Compound	System	Theory	Remark	O 1s chemical shift in binding energy, referenced to the average of all O sites in the defect-free film [eV]
amorphous Ga-Zn oxide (Ga:Zn = 1:2)	O atom (neighbours Zn at 1.95 Å (which has 4 O), Zn at 1.98 Å (4 O), Zn at 2.01 Å (4 O), Zn at 2.02 Å (3 O); 3.26 Å from the defect) at an O vacancy (charge 0; the missing O was bonded to 4 Zn; nearest metals Zn at 1.5 Å, Zn at 1.6 Å, Zn at 1.9 Å, Zn at 2.2 Å and Zn at 3.1 Å)	LAK ΔSCF on r2SCAN geometries	not checked against measurements; a learned potential made the glass	-0.30
amorphous oxide with a metal composition of In:Ga:Zn = 3:1:1	O atom (neighbours Zn at 2.01 Å (which has 4 O), In at 2.12 Å (5 O), In at 2.15 Å (5 O), In at 2.18 Å (5 O)), melt-quench model no. 6, without defects	r2SCAN ΔSCF	not checked against measurements; a learned potential made the glass	0.32